Compound  Space group  Functional  Result
Ta2MnB2  P4/mbm  r2SCAN  highest magnetic moment on any atom 1.36 μ_B; volume magnetization μ0M 0.00 T; abs(P(EF)) 0.00 %; min(E_non-FM) − EFM -27 meV per magnetic atom
Cu8Sn3TaS12  P1  B3LYP  cell volume per atom 21.4 Å³/atom
monoclinic K3SiS3  No. 12  HSE06  computed smallest direct gap 4.15 eV
orthorhombic Tm4AsS3  No. 65  r2SCAN+rVV10  cell volume per atom 20.5 Å³/atom